Simulation summary

- distorted cubic TaN(100) without adsorbates, Hf atom (bonded to 3 N and 5 C, and to N of the surface) of intact adsorbed HfCp(NMe2)3, 0.65 nm⁻² coverage: PBEsol ΔSCF on r²SCAN+rVV10 geometries (remark: not checked against measurements; the thin slab distorts; the surface is metastable, as it has a lower form; the slab is probably too thin, so it may be 0.4 eV off; a bond of the surface opens; less sure for a transition metal in a compound) core-level Hf 4f7/2 binding-energy shift (relative to Hf bonded to 3 N and 5 C in gaseous HfCp(NMe2)3, after adding the adsorbate-free surface's work function) -1.17 eV
- wurtzite-type Ga0.75Sc0.25N with gadolinium substituted on 16.7% of the cation sites, σ = 0, single SQS configuration, Ga28Sc12Gd8N48: HSE06 (remark: not checked against measurements) ε_⊥^S (static, E ⊥ c) 11.22, ε_zz (static, z ∥ c) at constant strain 14.92
- F occupying the oxygen site in amorphous 3:1:1 In-Ga-Zn oxide, O site, original bond lengths 2.07 Å (Zn) and 2.12, 2.16, 2.22 Å (In): HSE06 (relaxed in HSE06) (remark: a learned potential made the glass; not checked against measurements; one site in one model) ΔE_rxn of O vacancy filling (½F2 reference, charge 0 → +1, E_F = E_C, negative when favored) -4.69 eV, ΔE_rxn of O vacancy filling (½F2 reference, charge +2 → +1, E_F = E_C, negative when favored) -4.81 eV
- free pair of neutral germanium and molybdenum atoms, state: lowest found, ratio: interaction energy / unscreened nuclear repulsion energy: scalar-relativistic r²SCAN (remark: not checked against measurements) screening function Φ(R = 0.3 Å) 0.132, screening function Φ(R = 0.35 Å) 0.104, screening function Φ(R = 0.4 Å) 0.0818, screening function Φ(R = 0.45 Å) 0.0662, screening function Φ(R = 0.5 Å) 0.0542, screening function Φ(R = 0.6 Å) 0.0343
- zinc-blende ZnSe [F-43m], N on Se's site next to interstitial H, charge 0, C3v symmetry, local vibrational mode: the highest of 4, mainly a stretch of N-H: r²SCAN proportion of the vibrational mode's kinetic energy localised on the hydrogen of the defect 0.94, proportion of the vibrational mode's kinetic energy localised on the nitrogen of the defect 0.06, vibration angle of the defect's H atom from a ⟨111⟩ direction 0 deg
- NH* on Ir(111): rev-vdW-DF2 q_ads (Bader) -0.52 e, adsorption-induced work function change at a coverage of one adsorbate per 1.03 nm² -0.40 eV, maximum harmonic vibrational wavenumber of the adsorbate 3380 cm^-1
- amorphous InGaZnO4 of low density (5.24 g/cm³), In atom (bonded to 6 O; 3.58 Å from the defect) at an O vacancy holding one H (charge -1; as H on metal; the missing O was bonded to 1 In, 1 Ga and 1 Zn; nearest metals Ga at 1.7 Å, Zn at 1.9 Å, Zn at 2.9 Å, In at 3.2 Å and In at 3.6 Å): r²SCAN (remark: not checked against measurements; a learned potential made the glass; it may ionize in a larger cell; metals trap two of the electrons, and in HSE06 such forms are almost never as stable as charge +1; without the cell's charged background, about 0.2 eV higher per unit of positive charge; with the core hole its sign may differ) initial-state chemical shift of the In 1s binding energy from its mean in the defect-free film -0.23 eV, initial-state contribution to the In 1s binding energy shift, referenced to the same atom with no defect present 0.00 eV
- Au, Ti-vacancy pair (Ti_Au–v_Au), ground-state configuration along the migration path: RPBE m_loc (solute) 0.0 μB, defect-induced magnetic moment change ΔM 0.0 μB
- substrate-free HfO2 film 6 cation layers thick, cut parallel to the (010) plane of the monoclinic P21/c crystal, per face and per 26 Å² cell: 2 O exchanged, each for 2 F: one-shot HSE06 on r²SCAN+rVV10 orbitals and geometries (remark: not checked against measurements; the k-mesh can miss a band edge) depth of the bulk conduction band minimum below the mean vacuum level of the two faces 4.07 eV
- α-cristobalite SiO2(101) with 4.9 single silanols per nm², gain peak (mostly the antisymmetric C-H stretch of CH3 bonded to Si; the lower in wavenumber of 2 such) in the infrared difference spectrum (after less before, reacting groups only, field normal to the surface, 20 cm-1 line width) of the step O-H* + SiMe3Cl → O-SiMe2Cl* + CH4, 1.6 nm² cell: r²SCAN+rVV10 (remark: such values missed their lab check in r2SCAN+rVV10; the product may have lower forms) harmonic wavenumber 3099 cm^-1
- RuSi [Pm-3m], tensile loading in the [100] direction, uniaxial stress state: r²SCAN stored elastic energy at 1% elongation 1.8 meV/atom, stored elastic energy at 2.5% elongation 10.8 meV/atom, stored elastic energy at 5% elongation 41.0 meV/atom, stored elastic energy at 7.5% elongation 85.8 meV/atom
- gas-phase dissociative electron attachment e⁻ + CH2FCH=CH2 → allyl⁻ + F, parent molecule: 3-fluoropropene, allyl: allyl radical: PBE0-D3(BJ)//ωB97X-D3(BJ) (remark: not checked against measurements) minimum energy thermochemically required for the reaction at 0 K 3.60 eV
- N_O in the Mo(110)/a-Al2O3/Mo(110) stack with 6.2 excess O per nm², at interface 1, 1.0 Å away from the last atomic plane of the electrode, bonded to 1×Al and 3×Mo, 8.9×10¹³ cm⁻²: HSE06 (remark: one site in one model; the defect moves or rebonds away from this site; includes a wider rearrangement of the stack; only its sign was checked against measurements) shift of the metal/oxide barrier for electrons (positive toward higher effective work function) 0.14 eV
- a-Ga2O3, Ga atom (with a share of the trapped electrons; neighbours O at 1.87, 1.89 and 1.96 Å; nearest metal Ga at 2.38 Å; 2.82 Å from the defect) at interstitial H (charge -1; as a hydroxyl; nearest metals Ga at 2.4 Å, Ga at 2.4 Å, Ga at 2.8 Å, Ga at 3.0 Å and Ga at 3.3 Å): HSE06 on r²SCAN geometries (remark: such values missed their lab check; a learned potential made the glass; metals trap two of the electrons, and in HSE06 such forms are almost never as stable as charge +1; includes a lasting rearrangement of the glass; the sign means little, as η is near 1) ⁷¹Ga quadrupole coupling constant (C_Q) -29.4 MHz, EFG tensor asymmetry 0.99
- the transition state of the gas-phase ligand exchange Pt(CH3)2(CO)2 + SiH2Cl2 → Pt(CH3)Cl(CO)2 + SiH2ClCH3, singlet path: ωB97X-D3(BJ) magnitude of the imaginary wavenumber 64 cm^-1, total Hirshfeld charge of the reactant 1 fragment 0.53 e
- amorphous indium gallium zinc oxide with an atomic ratio of In:Ga:Zn = 1:2:1, Zn atom (bonded to 4 O at 1.90 to 2.08 Å), quenched structure 4, no defects: LAK on r²SCAN geometries (remark: such values missed their lab check; a learned potential made the glass) ⁶⁷Zn quadrupolar coupling constant C_Q -24.2 MHz